Q: What does HSE06 give for the (100) surface of Yb2(C2O4)(HPO3)2·4H2O (space group P-1) (ending in OH (out of OH2) over H (out of OH2) and O, from the bulk band edges)?
A: The electron affinity is 3.88 eV.

Task: estimate the HSE06 result for the (010) surface of SrV3O9 (space group C2221) (ending in 2 O over 2 V, from the bulk band edges).
Answer: electron affinity 7.26 eV

Q: What does r²SCAN+rVV10 give for a (10-14)-oriented ordered Ba₀.₈Ca₀.₂S surface (space group R-3m) (terminated by a half-occupied layer of CaS over Ba, from the bulk band edges)?
A: The electron affinity is 2.21 eV.

Q: What does HSE06 give for a (001)-oriented RbVO₂(SeO₄)·3H₂O surface (space group P2₁) (terminated by O over H, from the bulk band edges)?
A: The electron affinity is 3.76 eV.

Q: What does r²SCAN give for a (01-18)-oriented CaAl₂O(BO₃)₂ surface (space group R-3c) (terminated by O over Al, O and O, from the bulk band edges)?
A: The electron affinity is 2.19 eV.

Q: What does r²SCAN give for a (001)-oriented CuGa₃As₂Se₂ surface (space group P-4m2) (terminated by a half-occupied layer of Cu over Se, from the bulk band edges)?
A: The electron affinity is 4.47 eV.

Task: estimate the HSE06 result for a (01-120)-oriented CdGa₄Sb₄Se surface (space group R3m) (terminated by Se over CdGa₄Sb₄, from the bulk band edges).
Answer: electron affinity 4.04 eV

Task: estimate the HSE06 result for a (001)-oriented surface of BaVO₂(PO₄) (space group P2₁/c) (terminated by O over BaV, from the bulk band edges).
Answer: electron affinity 4.11 eV

Task: estimate the HSE06 result for a (101)-oriented BaSrMnSe₃ surface (space group Pnma) (terminated by Sr over 2 Se and BaSe, from the bulk band edges).
Answer: electron affinity 1.34 eV

Task: estimate the HSE06 result for a (001)-oriented BaBi₂Se₄ surface (space group Cmcm) (terminated by BaSe over Se, from the bulk band edges).
Answer: electron affinity 3.74 eV

Q: What does HSE06 give for the (001) surface of Ag2Al2TeS3 (space group C2) (ending in Ag over Te, from the bulk band edges)?
A: The electron affinity is 3.59 eV.

Task: estimate the r²SCAN+U result for a (111)-oriented wolframite-type NiMoO₄ surface (terminated by O over O and O, from the bulk band edges).
Answer: electron affinity 5.37 eV

Task: estimate the r²SCAN+rVV10 result for the (100) surface of C24H32CuN4O6 (space group P-1) (ending in H (out of CH3) over H (out of CH2), CH (out of CH2), H, CO, CH2 (out of CH3) and H, from the bulk band edges).
Answer: electron affinity 3.30 eV

Task: estimate the r²SCAN+rVV10 result for a (101)-oriented Ag₃CuIn₄Te₈ surface (space group P-4) (terminated by Te over Te, 2 In, Te, Te and 2 In, from the bulk band edges).
Answer: electron affinity 4.61 eV

Q: What does HSE06 give for a (111)-oriented Ag₃NbSe₂S₂ surface (space group Cmm2) (terminated by AgSe (out of Ag₂Se) over AgNbSeS, from the bulk band edges)?
A: The electron affinity is 3.01 eV.

Q: What does HSE06 give for a (011)-oriented monoclinic K₂SnCl₆ surface (terminated by KCl over 4 Cl, from the bulk band edges)?
A: The electron affinity is 3.93 eV.